{"formula": "AgPd₃Hf₂", "sg": "No. 99", "case": "(110) surface, film thickness 7.3 Å", "xc": "DFT (PBEsol)", "work function φ [eV]": 4.35}
{"formula": "In3GaAl2As6", "sg": "Pm", "case": "Zn substituting for Al (site 2 of 2), 1 in 4", "xc": "hybrid DFT (HSE06)", "computed largest E_g near the Fermi energy [eV]": 1.005, "computed energy of the lowest unoccupied state relative to the highest occupied state [eV]": 0.000}
{"formula": "BaAu3Ge", "sg": "P4/nmm", "case": "In substituting for Au (site 1 of 3), 8.33% In", "xc": "DFT (PBEsol)", "a-axis length [angstrom]": 6.456, "cell length c [angstrom]": 5.517, "mean nearest-neighbor distance d_NN of the dopant site [angstrom]": 2.773, "volumetric strain based on volume per atom [%]": 1.839}
{"formula": "CsRhS2", "sg": "C2/m", "xc": "r²SCAN+SOC", "computed bandgap energy [eV]": 1.27}
{"formula": "gamma′-AlPt₃", "case": "(311) surface, film thickness 7.0 Å", "xc": "HISS", "remark": "doubtful: it includes the strain energy of another functional's geometry", "surface energy [J m⁻²]": 2.14}
{"formula": "W₃TaS₂Se₆", "sg": "No. 187", "case": "As at the Se position (site 1 of 3), substitution level 1/18", "xc": "DFT (r2SCAN)", "DOS within ~0.4 eV of E_F [states/eV per atom]": 0.183}
{"formula": "chalcopyrite GaAgTe₂", "case": "Al at the Ag position, x_Al = 10%", "xc": "DFT (r2SCAN)", "a-axis length [angstrom]": 6.349, "cell length c [angstrom]": 12.34, "mean dopant-site bond length (CN = 4) [angstrom]": 2.672, "volumetric strain based on volume per atom [%]": 1.263}
{"formula": "Pd₃PtW₂", "case": "slab model of the (110) surface, ~9 Å thick, indexed on the ordered crystal's axes, outermost Pd replaced by Ag", "xc": "rev-vdW-DF2", "work function φ [eV]": 5.17}